Computed values

crystal & case & theory & remark & arithmetic mean of the Voigt and Reuss bulk moduli [GPa] & arithmetic mean of the Voigt and Reuss shear moduli [GPa] \\
\hline
polar orthorhombic HfO$_{2}$ (space group Pca2_1) with 3.12% of the cations replaced by Y and 3.12% by Nb & stress-free, one quasi-random Hf30YNbO64 cell & DFT-HSE06 & not checked against measurements & 214 & 116 \\